According to r2SCAN+rVV10 with HSE06 band edges, cubic strontium fluoride (110) deposited on cubic boron arsenide (110) has a valence-band offset (film minus the substrate) of -3.48 eV and a conduction-band offset (film minus the substrate) of 3.84 eV.

According to r2SCAN+rVV10 with HSE06 band edges, cubic cesium bromide (110) deposited on antifluorite sodium telluride (111), fit 3 has a valence-band offset (film minus the substrate) of -1.98 eV and a conduction-band offset (film minus the substrate) of 0.865 eV.

According to r2SCAN+rVV10 with HSE06 band edges, P-3m1 La2O2S(0001) on P-3m1 CaMg2N2(10-11), fit 4 has a valence-band offset (film minus the substrate) of -1.82 eV and a conduction-band offset (film minus the substrate) of -1.04 eV.

At the r2SCAN+rVV10 with HSE06 band edges level, cubic strontium fluoride (110) deposited on tetragonal copper gallium diselenide (101), fit 2 shows a valence-band offset (film minus the substrate) of -4.50 eV and a conduction-band offset (film minus the substrate) of 3.20 eV.

At the r2SCAN+rVV10 with HSE06 band edges level, tetragonal bismuth oxybromide (001) deposited on tetragonal bismuth oxychloride (001) shows a valence-band offset (film minus the substrate) of 0.375 eV and a conduction-band offset (film minus the substrate) of -0.194 eV.

According to r2SCAN+rVV10 with HSE06 band edges, cubic potassium chloride (100) deposited on zinc-blende zinc telluride (110), fit 2 has a valence-band offset (film minus the substrate) of -2.94 eV and a conduction-band offset (film minus the substrate) of 1.62 eV.

At the r2SCAN+rVV10 with HSE06 band edges level, C2/m Ga2O3(100) on P31c Si3N4(10-10) shows a valence-band offset (film minus the substrate) of -1.27 eV and a conduction-band offset (film minus the substrate) of -3.25 eV.

At the r2SCAN+rVV10 with HSE06 band edges level, cubic carbon(100) deposited on orthorhombic ScAlN₂(010) [wurtzite (10-10)] shows a valence-band offset (film minus the substrate) of 1.42 eV and a conduction-band offset (film minus the substrate) of 2.51 eV.

At the r2SCAN+rVV10 with HSE06 band edges level, trigonal MgBe₂N₂(0001) deposited on cubic zinc gallate (111) shows a valence-band offset (film minus the substrate) of 2.32 eV and a conduction-band offset (film minus the substrate) of 3.33 eV.

At the r2SCAN+rVV10 with HSE06 band edges level, trigonal lanthanum oxide (0001) deposited on trigonal strontium metaantimonate (112̄0) shows a valence-band offset (film minus the substrate) of 1.42 eV and a conduction-band offset (film minus the substrate) of 1.84 eV.

At the r2SCAN+rVV10 with HSE06 band edges level, Fm-3m CdF2(110) on I-42d CuBS2(101) shows a valence-band offset (film minus the substrate) of -3.36 eV and a conduction-band offset (film minus the substrate) of -0.869 eV.

According to r2SCAN+rVV10 with HSE06 band edges, I-42d MgGeP2(001) on P212121 BaSiO3(001) has a valence-band offset (film minus the substrate) of 3.02 eV and a conduction-band offset (film minus the substrate) of -1.36 eV.

At the r2SCAN+rVV10 with HSE06 band edges level, tetragonal lanthanum oxyfluoride (100) deposited on cubic SiGe(110) shows a valence-band offset (film minus the substrate) of -4.11 eV and a conduction-band offset (film minus the substrate) of 1.28 eV.

At the r2SCAN+rVV10 with HSE06 band edges level, cubic rubidium oxide (100) deposited on NaCl-type sodium hydride (100) shows a valence-band offset (film minus the substrate) of 2.69 eV and a conduction-band offset (film minus the substrate) of 0.542 eV.

At the r2SCAN+rVV10 with HSE06 band edges level, Fm-3m CaO(100) on P-3m1 CaMg2N2(10-11), fit 2 shows a valence-band offset (film minus the substrate) of -1.94 eV and a conduction-band offset (film minus the substrate) of 0.0687 eV.

According to r2SCAN+rVV10 with HSE06 band edges, rock-salt magnesium oxide (100) deposited on tetragonal CuBSe₂(110) has a valence-band offset (film minus the substrate) of -1.06 eV and a conduction-band offset (film minus the substrate) of 3.29 eV.

According to r2SCAN+rVV10 with HSE06 band edges, rhombohedral aluminum fluoride (011̄2) deposited on silica(001) [I4̄2d] has a valence-band offset (film minus the substrate) of -1.53 eV and a conduction-band offset (film minus the substrate) of 1.38 eV.

According to r2SCAN+rVV10 with HSE06 band edges, Fm-3m BaO(100) on I41/a BaWO4(001) has a valence-band offset (film minus the substrate) of 2.39 eV and a conduction-band offset (film minus the substrate) of -0.595 eV.

At the r2SCAN+rVV10 with HSE06 band edges level, defect chalcopyrite zinc indium selenide (100) deposited on cubic zinc selenide (100), fit 2 shows a valence-band offset (film minus the substrate) of -0.126 eV and a conduction-band offset (film minus the substrate) of -0.652 eV.

At the r2SCAN+rVV10 with HSE06 band edges level, Fm-3m KBr(100) on I41/a BaAu2O4(100), fit 2 shows a valence-band offset (film minus the substrate) of -1.18 eV and a conduction-band offset (film minus the substrate) of 1.33 eV.

At the r2SCAN+rVV10 with HSE06 band edges level, cubic zinc sulfide (100) deposited on β-NaN₃(011̄2) shows a valence-band offset (film minus the substrate) of 1.10 eV and a conduction-band offset (film minus the substrate) of -0.736 eV.

According to r2SCAN+rVV10 with HSE06 band edges, cubic cadmium fluoride (110) deposited on cubic lanthanum hafnate (110) has a valence-band offset (film minus the substrate) of -1.64 eV and a conduction-band offset (film minus the substrate) of -2.32 eV.

At the r2SCAN+rVV10 with HSE06 band edges level, cubic potassium chloride (100) deposited on cubic tin telluride (100), fit 2 shows a valence-band offset (film minus the substrate) of -3.59 eV and a conduction-band offset (film minus the substrate) of 2.75 eV.

According to r2SCAN+rVV10 with HSE06 band edges, orthorhombic calcium bromide (010) deposited on cubic cesium hydride (100) has a valence-band offset (film minus the substrate) of -2.13 eV and a conduction-band offset (film minus the substrate) of 0.530 eV.